Calculated properties

According to r2SCAN ΔSCF on r2SCAN+rVV10 geometries, an F atom (in C5HF6O2; bonded to C; one of 6 alike) of reacted hexafluoroacetylacetone (enol) (split into C5HF6O2 (on Hf) and H (on O)) on (-111)-oriented monoclinic HfO2 with a hydroxylated surface holding 2.3 terminal OH, 2.3 bridged OH and 2.3 H2O per square nanometre (coverage 0.76 per nm²) (remark: not checked against measurements; other products may be lower) has a F 1s binding energy shift with respect to F bonded to C in Hhfac vapor, average of 6 like atoms of -1.15 eV, an initial-state part of the F 1s shift (relative to F bonded to C in gaseous Hhfac, a mean over 6 such atoms) of -0.36 eV and a final-state (screening) part of the F 1s shift (relative to F bonded to C in gaseous Hhfac, a mean over 6 such atoms) of -0.79 eV.